monoclinic HfO2 (space group P2_1/c), technetium dopant on a hafnium site, total magnetic moment 2 μB for q = -1 and 1 μB for q = -2 by r²SCAN (remark: the host also self-traps holes; such energies were too low in their lab check) -> vertical PL energy, valence band hole captured by the defect at q = -2 3.32 eV